| compound | symmetry | system | functional | volume [Å3/atom] |
|---|---|---|---|---|
| W5Mo | C2/m | +1.2% biaxial strain in the (100) plane | EAM (force field) | 16 |
| Y2Co5As2 | P4/mmm | - | PBEsol | 15 |
| As2Ge3Sb | C2/m, No. 12 | -1.5% biaxial strain parallel to (001) | r2SCAN+D3(BJ) | 24 |
| KCaTi2O6 | P4/mmm | - | GAM | 12 |
| CoSc2Ta | Imm2, No. 44 | -1% biaxial strain parallel to (010) | PET-OMAD-S (machine-learned potential) | 17 |
| Ba3Ga4Ge2 | C2/m, No. 12 | - | SevenNet-l3i5 (machine-learned potential) | 29 |
| CuLa2N3 | Immm, No. 71 | - | r2SCAN | 15 |
| C8H8BrNSe2 | P21, No. 4 | - | rVV10 | 13 |
| CoGaSc2 | P4/mmm, No. 123 | - | r2SCAN | 17 |
| SSn3 | Pmm2, No. 25 | +1% biaxial strain parallel to (001) | PBEsol | 26 |
| ScTiZr6 | P-6m2, No. 187 | - | r2SCAN | 23 |
| IrPt2Si4 | C2/m, No. 12 | - | r2SCAN | 15 |